DFT results

With DFT (r2SCAN), we obtain for hexagonal magnesium boron nitride a G of 41 GPa and a Young's modulus E of 110 GPa. Calculations on gamma-titanium aluminide with DFT (r2SCAN) yield a G of 77 GPa and a Young's modulus E of 189 GPa. In the lab, TiAl (γ, P4/mmm) shows a shear modulus of 70.1 GPa and a Young's modulus of 175 GPa. Calculations on HgCdTe2 [P-4m2] with r2SCAN+rVV10 yield a G of 13 GPa and a Young's modulus E of 37 GPa. With DFT (r2SCAN), we obtain for Zr2Fe2Ca3SiO12 [I41/acd] a G of 64 GPa and a Young's modulus E of 165 GPa. With DFT (r2SCAN), we obtain for Sr2Au2Sn intermetallic [P4/mbm] a G of 14 GPa and a Young's modulus E of 38 GPa. Calculations on SrZnGe [P-6m2] with DFT (r2SCAN) yield a G of 38 GPa and a Young's modulus E of 91 GPa. With r2SCAN+rVV10, we obtain for cadmium beryllium sulfide (Cd4BeS5) [I-4] a G of 22 GPa and a Young's modulus E of 60 GPa. With r2SCAN+rVV10, we obtain for potassium copper sulfide (KCuS) [Pnma] a G of 5 GPa and a Young's modulus E of 13 GPa. Calculations on Zr2CAs [P63/mmc] with DFT (r2SCAN) yield a G of 107 GPa and a Young's modulus E of 266 GPa. With DFT (r2SCAN), we obtain for MgCu2SiSe2S2 [C2] a G of 29 GPa and a Young's modulus E of 77 GPa. With DFT (r2SCAN), we obtain for strontium niobium oxide (SrNb4O6) [P4/mmm] a G of 119 GPa and a Young's modulus E of 299 GPa. Calculations on HfTiN2 [P4/mmm] with r2SCAN+rVV10 yield a G of 186 GPa and a Young's modulus E of 459 GPa. With DFT (r2SCAN), we obtain for magnesium zinc nitride (Mg3ZnN) [Pm-3m] a G of 56 GPa and a Young's modulus E of 135 GPa. Calculations on zirconium bismuth telluride (Zr3BiTe) [P21/m] with r2SCAN+rVV10 yield a G of 43 GPa and a Young's modulus E of 109 GPa. Calculations on TiGe2O6 [P42/mnm] with r2SCAN+U yield a G of 138 GPa and a Young's modulus E of 348 GPa. Calculations on magnesium rhodium oxide (MgRh3O6) [P2/m] with DFT (r2SCAN) yield a G of 75 GPa and a Young's modulus E of 200 GPa. Calculations on cubic sodium selenoantimonate with r2SCAN+rVV10 yield a G of 6 GPa and a Young's modulus E of 18 GPa. With r2SCAN+rVV10, we obtain for Ba3Te2O9 [P63/mmc] a G of 40 GPa and a Young's modulus E of 102 GPa. Calculations on MnSnP2O8 [P21/m] with r2SCAN+U yield a G of 38 GPa and a Young's modulus E of 89 GPa. Calculations on filled beta-Mn-type Pd2Mo3N with DFT (r2SCAN) yield a G of 131 GPa and a Young's modulus E of 342 GPa. Calculations on AlFeCa2PO3 [P4/nmm] with DFT (r2SCAN) yield a G of 75 GPa and a Young's modulus E of 184 GPa. With DFT (r2SCAN), we obtain for InCuGeSe4 [I-4] a G of 20 GPa and a Young's modulus E of 50 GPa. Calculations on Th3PN3 [R-3] with DFT (r2SCAN) yield a G of 52 GPa and a Young's modulus E of 134 GPa. Calculations on Li2ZnGeO4 (lithium zinc germanate) [Pc] with DFT (r2SCAN) yield a G of 45 GPa and a Young's modulus E of 117 GPa. With DFT (r2SCAN), we obtain for MgRuSn2 intermetallic [Cmcm] a G of 47 GPa and a Young's modulus E of 121 GPa. Calculations on calcium platinum oxide (CaPtO3) [Cmcm] with r2SCAN+rVV10 yield a G of 83 GPa and a Young's modulus E of 215 GPa. Calculations on samarium nickel cobalt oxide (Sm2NiCoO6) [P21/c] with r2SCAN+U yield a G of 77 GPa and a Young's modulus E of 202 GPa. Calculations on Ca2CuO3 (dicalcium cuprate) [Immm] with DFT (r2SCAN) yield a G of 71 GPa and a Young's modulus E of 179 GPa. Calculations on sillenite-type bismuth silicon oxide with r2SCAN+rVV10 yield a G of 36 GPa and a Young's modulus E of 92 GPa. Measurements on it find a shear modulus of 33 GPa and a Young's modulus of 84 GPa. With DFT (r2SCAN), we obtain for thallium dysprosium telluride (TlDy3Te2) [C2/m] a G of 32 GPa and a Young's modulus E of 82 GPa. Calculations on K2PtBr4 (potassium tetrabromoplatinate(II)) [P4/mmm] with DFT (r2SCAN) yield a G of 7 GPa and a Young's modulus E of 19 GPa. With r2SCAN+rVV10, we obtain for ordered Sr0.5Ca0.5TiO3 [Cmcm] a G of 110 GPa and a Young's modulus E of 278 GPa.